At the RPBE//r2SCAN+rVV10 level, the reaction Ga(C2H5)2* → GaC2H5* + H* + C2H4(g) (β-hydride elimination; the group's β H atom goes to a surface In atom that is bonded to its site) at two bonded surface atoms (In-H and P-Ga(C2H5)2) on otherwise bare InP(110) (1.47 nm² slab cell) (remark: not checked against measurements) shows an activation barrier relative to the start of the reaction pathway of 1.75 eV, an Ea,rev (from adsorbed products) of 0.09 eV and an energetic span of the reaction path, desorption included (largest rise from any state to a later one) of 1.75 eV. At the HSE06-D3(BJ)//r2SCAN+rVV10 level, the reaction CH3* + H* → CH4(g) (recombinative desorption) at the two atoms of one dimer (Ge-CH3 and Ge-H) on otherwise Cl-covered Ge(001) with a (2×1) reconstruction (2.56 nm² slab cell) (remark: r2SCAN+rVV10 missed its lab check on barriers) shows an activation barrier relative to the start of the reaction pathway of 2.41 eV and an Ea,rev (from adsorbed products) of 1.53 eV. At the r2SCAN+rVV10 level, the reaction O-Zr(C5H5)(NMe2)2* + H2O2 → O-Zr(C5H5)(NMe2)(OOH)* + HNMe2 (co-reactant's ligand exchange; following O-H* + ZrCp(NMe2)3 → O-Zr(C5H5)(NMe2)2* + HNMe2; the grafted Zr is bonded to one O of the surface) on α-cristobalite SiO2(101) with 4.9 single silanols per nm² (1.63 nm² cell) (remark: this method missed its lab check on barriers; a barrierless path may exist; a lower path may exist) shows a reaction barrier with respect to the adsorbed initial state of 0.01 eV, a transition-state energy relative to the separated reactants of -0.53 eV, an activation barrier for the reverse reaction, starting from the adsorbed products of 0.89 eV and an overall barrier for reaction and desorption, taken as the largest uphill energy difference from any earlier to any later state of 0.71 eV. At the PBE0-D3(BJ) on r2SCAN+rVV10 geometries level, the reaction Si-O + H2S → Si-SH + H-O of one molecule with one Si-O bond in FSG dielectric (SiOF) with [F] = 7 at.% (Si₃₆F₈O₆₈) (reaction at the bond whose TS lies lowest of those examined) (remark: barely checked against measurements; the glass is a bond-switching model; probably about 0.2 eV too low, to judge by coupled cluster on molecules) shows an activation barrier ΔE‡ referenced to the molecule's most stable precursor state at the bond of 1.72 eV. According to RPBE//r2SCAN+rVV10, the etch step (*P)2(*PH)GaCl → the surface without it + GaCl(g) (GaCl leaving; once the site has reacted with 1 HCl) on clean (110) surface of GaP (lateral cell area of 1.25 nm²) (remark: not checked against measurements; a spin crossing wasn't calculated; a structure isn't fully relaxed; it's only for a move to another site; its electronic state is in doubt; the saddle may be that of another motion) has a forward activation energy of 2.63 eV and a reverse activation barrier relative to the adsorbed products of 1.26 eV. At the RPBE//r2SCAN+rVV10 level, the reaction WF5* → WF4* + F* (further dissociation; following WF6 → WF5* + F*; the grafted W is bonded to four Ta of the surface) on clean (110) surface of Ta (1.23 nm² slab cell) (remark: not checked against measurements; its electronic state is in doubt; the starting surface has a lower form) shows an activation energy barrier (Ea) of 0.52 eV. At the r2SCAN+rVV10 level, the reaction O-H* + Mn(iPr-amd)2 → O-Mn(iPr-amd)* + HiPr-amd (first ligand exchange; iPr-amd = N,N'-diisopropylacetamidinato) on hydroxylated α-Al₂O₃(0001) with 15.3 bridging OH/nm² (1.37 nm² slab cell) (remark: this method missed its lab check on barriers; crowded by its periodic images) shows an energy barrier measured from the adsorbed state of 0.32 eV, a transition-state energy relative to the separated reactants of -1.05 eV and an Ea,rev (from adsorbed products) of 0.04 eV. According to rev-vdW-DF2//r2SCAN+rVV10, the etch step (*N)3Si(OH) + H2O(g) + H2O(g) → (*N)2Si(OH)2 + *NH + H2O(g) (H2O breaking the Si-N back bond, with a second H2O as the proton's relay) on β-Si3N4(10-10) with 4.5 NH2 and 4.5 NH per nm² (1.32 nm² cell) (remark: r2SCAN+rVV10 missed its lab check on barriers) has an activation energy Ea with respect to the adsorbed reactant state of 2.59 eV, a transition-state energy relative to the separated reactants of 1.36 eV and an Ea,rev (from adsorbed products) of 1.35 eV. According to r2SCAN+rVV10, the reaction N2H4 → NHNH2* + H* (dissociative adsorption) on bare TiN(100) (1.16 nm² cell) (remark: this method missed its lab check on barriers; its electronic state is in doubt) has an energy barrier measured from the adsorbed state of 0.70 eV, a transition-state energy relative to the separated reactants of -0.50 eV and a backward reaction barrier of 0.04 eV. At the RPBE//r2SCAN+rVV10 level, the reaction O-H* + WF6 → O-WF5* + HF (first ligand exchange) on GaAs(110), with one OH on each top Ga and one H on each top As (1.35 nm² cell) (remark: r2SCAN+rVV10 missed its lab check on barriers) shows an energy barrier measured from the adsorbed state of 0.79 eV, a transition-state energy relative to the separated reactants of 1.19 eV, an Ea,rev (from adsorbed products) of 1.73 eV and an energetic span of the reaction path, desorption included (largest rise from any state to a later one) of 1.19 eV. According to rev-vdW-DF2//r2SCAN+rVV10, the etch step (*GeH)(*Si)2Si(OH) + HF(g) + H2O(g) → (*GeH)(*Si)SiF(OH) + *SiH + H2O(g) (HF breaking the Si-Si back bond, with H2O as the proton's relay) on slab of Si₀.₅Ge₀.₅(100) with OH and H bonded to the Si and Ge atoms of each dimer, respectively, on alternating sides of the row (target Si bound before the step to O at 1.66 Å, Ge at 2.47 Å and two Si neighbours at 2.35 and 2.36 Å, 2.35 Å bond severed, in-plane cell area 1.22 nm²) (remark: r2SCAN+rVV10 missed its lab check on barriers; one random arrangement of the alloy; other bonds change too) has an activation energy Ea with respect to the adsorbed reactant state of 1.47 eV, a transition-state energy relative to the separated reactants of 0.22 eV, an Ea,rev (from adsorbed products) of 1.29 eV and an overall reaction barrier, taken as the greatest climb from any state to a later one on the energy profile including desorption of 1.47 eV. According to HSE06-D3(BJ)//r2SCAN+rVV10, the reaction GaCl3(g) → GaCl2* + Cl* (dissociative adsorption; GaCl2 goes to the As atom and Cl to the In atom) at a threefold atom at the trench's edge and the dimer atom that it bears (bare In and bare As) on clean InAs(001) beta2(2x4) (2.96 nm² slab cell) (remark: r2SCAN+rVV10 missed its lab check on barriers; a lower path may exist) has an energy barrier measured from the adsorbed state of 0.67 eV, a transition-state energy relative to the separated reactants of -1.26 eV and a backward reaction barrier of 0.05 eV.